{"compound": "clean Mo(110) surface", "system": "Cl atom (in BCl2; bonded to B, and to Mo of the surface) of the adsorbed product of the step BCl3 → BCl2* + Cl*, surface coverage 0.89 nm⁻²", "method": "r²SCAN+rVV10", "remark": "the product may have lower forms", "bond length d(Cl-B) [Å]": 1.85, "bond length between adsorbate Cl and surface Mo [Å]": 2.68, "height above the topmost non-hydrogen atom of the adsorbate-free surface [Å]": 2.7}
{"compound": "clean monoclinic HfO2(001) surface", "system": "Cl atom (in BCl2; bonded to B, and to Hf of the surface) of reacted BCl3 (split into BCl2 (on Hf and O) and Cl (on Hf)), surface coverage 0.95 nm⁻²", "method": "r²SCAN+rVV10", "remark": "the surface is metastable, as it has a lower form; other products may be lower", "bond length d(Cl-B) [Å]": 1.91, "bond length between adsorbate Cl and surface Hf [Å]": 2.77, "height above the topmost non-hydrogen atom of the adsorbate-free surface [Å]": 1.6}
{"compound": "Si(100)-(2×1), with one F on each dimer atom", "system": "Cl atom (in BCl2; bonded to B; one of 2 alike) of reacted BCl3 (split into BCl2F (with F from the slab, with no bond to the surface) and Cl (on Si)), coverage 0.85 per nm²", "method": "r²SCAN+rVV10", "remark": "other products may be lower", "bond length d(Cl-B) [Å]": 1.74, "height above the topmost non-hydrogen atom of the adsorbate-free surface [Å]": 2.2}
{"compound": "bare Al(111)", "system": "Cl atom (bonded to B, and to Al of the surface; one of 2 alike) of intact adsorbed BCl3, coverage 0.91 per nm²", "method": "r²SCAN+rVV10", "bond length d(Cl-B) [Å]": 1.95, "bond length between adsorbate Cl and surface Al [Å]": 2.47, "height above the topmost non-hydrogen atom of the adsorbate-free surface [Å]": 2.6}
{"compound": "amorphous InGaZnO4 surface at a coverage of 6.9 OH per nm²", "system": "Cl atom (bonded to B; accepting 2 H bonds from O) of intact adsorbed BCl3, surface coverage 0.86 nm⁻²", "method": "r²SCAN+rVV10", "remark": "one small patch, and a learned potential made the glass; the surface is metastable, as it has a lower form; a bond of the surface opens", "bond length d(Cl-B) [Å]": 1.93, "closest H···acceptor contact distance in hydrogen bonds received from O–H groups [Å]": 2.30, "height above the topmost non-hydrogen atom of the adsorbate-free surface [Å]": -0.4}